diamond cubic Si, vacancy complexed with substitutional Bi, total magnetic moment 2 μB for q = +1 and 1 μB for q = 0 by r²SCAN (remark: the spin is unsure; may be a broken-symmetry spin state; this method missed its lab check) → (0/+1) CTL above the VBM 0.04 eV, (0/+1) CTL below the CBM 0.73 eV
Zr-site Mo in free-standing 1T-ZrS2 single layer by r2SCAN+rVV10 + spin-orbit coupling (remark: such values missed their lab check) → (+1/+2) CTL above the VBM -0.06 eV, (+1/+2) CTL below the CBM 1.56 eV, (+2/+1) transition level referenced to vacuum -6.82 eV, (0/+1) CTL above the VBM 0.29 eV, (0/+1) CTL below the CBM 1.20 eV, (+1/0) transition level referenced to vacuum -6.47 eV